DFT results

| Formula | Symmetry | Case | Method | Remark | Result |
|---|---|---|---|---|---|
| zinc sulfide | P3m1 | (10-10)-plane biaxial strain: -1% | LDA | - | strain energy Es 1.765 meV/atom; average of the two in-plane principal stresses (tension taken as positive) -1.524 GPa |
| Li3NbS4 | P-43m | - | DD-r2SCANH | - | computed band gap 5.3 eV |
| ordered InP0.875As0.125 | P3m1 | - | PBEsol | without LO-TO splitting | ω_max(Γ) 330 cm^-1 |
| Au7Co | Fm-3m | - | HISS | not the ground state | lowest ω_opt(Γ) (< 0 if imaginary) 50.13 cm^-1 |
| LaMnBiO6 | P312 | - | r2SCAN | not the ground state; without LO-TO splitting | ω_max(Γ) 644 cm^-1 |
| Fe2SnPb | Imm2 | - | AM05 | doubtful: it includes the strain energy of another functional's geometry | formation energy referenced to the P6/mmm phases of FeSn and FePb 9.870 meV/atom |
| AlScZr2 | P4mm | - | r2SCAN | - | theoretical density 4.897 g/cc; average nearest-neighbor distance ⟨dNN⟩ 3.029 angstrom; lattice constant a 3.209 angstrom; unit cell dimension c 8.377 angstrom; ⟨dNN⟩ (Al site, 12-fold coordination) 3.052 angstrom |
| ZrAgGa2 | P4/mmm | (001)-plane biaxial strain: +1.5% | PET-OMAD-S (machine-learned potential) | - | atomic volume 17 Å³ per atom |
| RuCuZnSn | F-43m | - | HSE06 | - | computed band gap 0.0 eV |
| Nb5VCN5 | P3m1 | - | HSE06 | - | computed band gap 0.0 eV |
| Zn3Se2S | Cmc21 | - | LDA | doubtful: it includes the strain energy of another functional's geometry | formation energy from the elements -0.7 eV atom⁻¹ |
| In2Ga5P3As4 | R3m | - | PBEsol | - | formation energy from the elements -0.3 eV atom⁻¹ |